Simulation summary

a shorted capacitor of polar (Pca21) ZrO2 (001) between Mo(110) electrodes, 8 cation planes thick, bcc Mo strained to fit the film, abrupt single-domain model, polarization counted from cubic fluorite, with 1/2 N added for each outermost cation at its top interface, polarized toward the top interface, at the interface that the polarization points away from by r²SCAN+rVV10 (remark: not checked against measurements) → vertical distance between the outermost film cations and the electrode's surface plane 2.77 Å, buckling of the first electrode layer 0.26 Å, electrode Bader charge (half nearest the interface) 2.95 e/nm², average Bader charge of the film's outermost O atoms -1.25 e, maximum protrusion of film oxygen beyond the film's outermost cations 1.48 Å
short-circuited Ru/wz-AlN/Ru heterostructure with all layers (0001)-oriented, 8 cation planes thick, hcp Ru strained to fit the film, abrupt single-domain model, with 1 N added for each outermost cation at its top interface, polarized toward the top interface, at the interface that the polarization points toward by r²SCAN+rVV10 (remark: not checked against measurements) → vertical distance between the outermost film cations and the electrode's surface plane 3.02 Å, buckling of the first electrode layer 0.02 Å, electrode Bader charge (half nearest the interface) 6.96 e/nm², average Bader charge of the film's outermost N atoms -1.77 e, maximum protrusion of film nitrogen beyond the film's outermost cations 1.78 Å